{"formula": "Ti3TaNb3C7", "sg": "No. 160", "xc": "rev-vdW-DF2", "density of states within about 0.4 eV of the Fermi level [states/eV per atom]": 0.312}
{"formula": "TiV8Mo3", "sg": "No. 156", "case": "Ta substituting for vanadium (site 1 of 4), 1 out of 24", "xc": "r2SCAN", "density of states within about 0.4 eV of the Fermi level [states/eV per atom]": 0.738}
{"formula": "MgZn2Cd3S2Se4", "sg": "No. 8", "xc": "HSE06", "calculated band gap [eV]": 2.16}
{"formula": "Cu2Te", "sg": "No. 63", "case": "neutral missing Cu atom (11-fold site), 36-atom supercell", "xc": "PBEsol+D3", "density of states within about 0.4 eV of the Fermi level [states/eV per atom]": 0.402}
{"formula": "Cs2PoAt6", "sg": "No. 225", "xc": "PET-MAD-S 1.6 (machine-learned potential)", "bulk modulus [GPa]": 8}
{"formula": "(010) Y6P5As surface", "sg": "No. 12", "case": "11.9-Å-thick slab", "xc": "r2SCAN", "density of states within about 0.2 eV of the Fermi level [states/eV per atom]": 0.103}
{"formula": "(10-11) Nb7Mn6 surface", "sg": "No. 166", "case": "4.2-Å-thick slab", "xc": "PBEsol", "surface energy [J/m²]": 3.03}
{"formula": "(010) Zr2VN3 surface", "sg": "No. 71", "case": "4.5-Å-thick slab", "xc": "r2SCAN", "net moment [μB per atom]": 0.27}
{"formula": "Tl2SnTe5", "sg": "No. 69", "case": "Bi substituting for Te (4-fold site), 1 out of 20", "xc": "r2SCAN", "lattice constant a [Å]": 12.02, "lattice constant b [Å]": 12.11, "lattice constant c [Å]": 15.33, "mean distance from the doped site to its 4 nearest neighbours [Å]": 3.086, "change in volume per atom [%]": 0.381}
{"formula": "Ag9In2Bi", "sg": "P4/mmm", "case": "neutral Ag vacancy (site 2 of 4), 24-atom cell", "xc": "r2SCAN", "mean outward shift of the defect site's first shell of neighbours [Å]": -0.029, "largest shift of a host atom [Å]": 0.084}
{"formula": "trirutile-type MgTa2O6", "case": "Ag substituting for Mg, 1 out of 4", "xc": "r²SCAN+rVV10", "remark": "doubtful: it includes the strain energy of another functional's geometry", "substitution energy [eV]": 7.04}
{"formula": "Li2BaSiTe4", "sg": "No. 121", "case": "neutral Si-on-Li antisite defect, 32-atom supercell", "xc": "HSE06", "calculated widest gap near the Fermi level [eV]": 1.069, "calculated gap between filled and empty levels [eV]": 0.000}
{"formula": "Ti5NiGa4", "sg": "P4/mmm", "case": "(110) surface, 7.8 Å film", "xc": "r2SCAN", "remark": "doubtful", "density of states within about 0.2 eV of the Fermi level [states/eV per atom]": 1.015}
{"formula": "RbNa2Au3Bi2", "sg": "No. 166", "xc": "PBEsol", "bulk modulus [GPa]": 26}
{"formula": "Ga3AlP3As", "sg": "Pm", "xc": "PET-OMAD-S (machine-learned potential)", "shear modulus (Hill average) [GPa]": 40.91, "Young's modulus (Hill average) [GPa]": 103.9, "Poisson's ratio (Hill average)": 0.270, "Vickers hardness (empirical estimate) [GPa]": 6.178, "longitudinal speed of sound in a polycrystal [km/s]": 5.672, "transverse speed of sound in a polycrystal [km/s]": 3.186}
{"formula": "Mn2GeO4", "case": "slab cut parallel to the (010) plane, thickness: approx. 14 Å", "xc": "HSE06", "remark": "not the ground state", "ionization potential [eV]": 5.06}
{"formula": "(010) PtNi2Ag3O6 surface", "sg": "No. 12", "case": "13.5-Å-thick slab", "xc": "r2SCAN", "density of states within about 0.2 eV of the Fermi level [states/eV per atom]": 0.365, "spin polarisation near the Fermi level [%]": 70.35, "largest spin moment on one atom [μB]": 1.463}
{"formula": "(001) AgAl6 surface", "sg": "No. 139", "case": "13.7-Å-thick slab", "xc": "LDA", "density of states within about 0.2 eV of the Fermi level [states/eV per atom]": 0.434}
{"formula": "Zr3AlC2 MAX phase", "sg": "No. 194", "case": "Si substituting for C, 1 out of 16", "xc": "HSE06", "substitution energy [eV]": 2.83}
{"formula": "In5GaP4Sb2", "sg": "No. 8", "case": "neutral Sb self-interstitial, 36-atom simulation cell, with respect to the elemental phases", "xc": "PET-OMAD-S (machine-learned potential)", "defect formation energy [eV]": 2.07}
{"formula": "(111) MgGa3 surface", "sg": "No. 221", "case": "7.2-Å-thick slab", "xc": "WC", "remark": "doubtful: it includes the strain energy of another functional's geometry", "surface energy [J/m²]": 0.63}
{"formula": "Fe5Pt", "sg": "No. 166", "xc": "MACE-MPA-0 (machine-learned potential)", "remark": "not the ground state; doubtful: it relaxed to a cell whose proportions differ from the given one's by over 8%", "lowest optical phonon at the zone centre (negative if imaginary) [cm⁻¹]": 73.71}
{"formula": "MnCu2In", "sg": "Fm-3m", "xc": "r²SCAN+rVV10", "density of states within about 0.2 eV of the Fermi level [states/eV per atom]": 0.328, "mean Fermi velocity [10⁵ m/s]": 8.371, "spin polarisation near the Fermi level [%]": -19.84, "largest spin moment on one atom [μB]": 4.040}
{"formula": "Sc2Rh4ZnGa", "sg": "P4/mmm", "xc": "BEEF-vdW", "density of states within about 0.4 eV of the Fermi level [states/eV per atom]": 0.335}